Calculated properties

low-density a-InGaZnO₄ (ρ = 4.75 g/cm³), O atom (bonded to 2 Ga and 1 Zn at 1.82 to 2.10 Å), quenched sample no. 4, free of defects by HSE06 on r2SCAN geometries (remark: such values missed their lab check; a learned potential made the glass) => ¹⁷O quadrupole coupling constant (C_Q) 5.60 MHz